According to DFT-PBEsol, a single Sn adatom on uncoated TaC(100) (unreacted with the surface) (remark: the same calculation in r2SCAN+rVV10 missed its lab check; the program warned about an electronic state) has an E$_{b}$ = E$_{slab}$ + E$_{atom}$ − E$_{slab}$+atom of 3.79 eV.